LDA (VWN) gives Ni4ZnPb (P-6m2) (remark: doubtful) a DOS within ~0.2 eV of EF of 0.670 states/eV per atom.

TPSS predicts that FeCo4Ni3 (P3m1) (shear strain of +5.4% between the [11-20] and [1-100] directions) has a DOS within ~0.2 eV of EF of 0.994 states/eV per atom, a spin polarisation of the electronic states near the Fermi level of -68.35 % and a largest local magnetic moment (spin contribution) of 2.444 Bohr magnetons.

GFN1-xTB (tight binding) gives a sheet of NbSe2 (both in-plane lattice constants changed by -0.75%) a DOS within ~0.2 eV of EF of 1.617 states/eV per atom, an energy difference ΔE with respect to the unstrained lattice of 0.582 meV per atom and an average in-plane stress σ2D (+ tensile, − compressive) of -0.343 N/m.

LAK predicts that cubic SrRuO3 (Pm-3m) has a DOS within ~0.2 eV of EF of 0.226 states/eV per atom, a spin polarisation of the electronic states near the Fermi level of -65.78 % and a largest local magnetic moment (spin contribution) of 1.526 Bohr magnetons. As measured, SrRuO3 (perovskite, Pnma) has an ordered moment of 1.4 μB (for Ru, neutron diffraction).

r²SCAN predicts that rammelsbergite (NiAs2) (Pnnm) has a DOS within ~0.2 eV of EF of 0.373 states/eV per atom.

PBE predicts that SnGe (I-4m2) (external pressure of 6 GPa) has a DOS within ~0.2 eV of EF of 0.391 states/eV per atom and an average Fermi velocity of 13.22 10⁵ m/s.

r²SCAN gives hcp Zn (P6_3/mmc) (-2% uniaxial deformation along [0001]) a DOS within ~0.2 eV of EF of 0.168 states/eV per atom, an average Fermi velocity of 15.21 10⁵ m/s and a uniaxial stress σ (positive in tension) of -2.394 GPa.

PBEsol gives RuPt2Ni (P4/mmm) (-2.4% uniaxial deformation along [110]) a DOS within ~0.2 eV of EF of 1.487 states/eV per atom, an energy difference ΔE with respect to the unstrained lattice of 11.31 meV per atom and a uniaxial stress σ (positive in tension) of -11.41 GPa.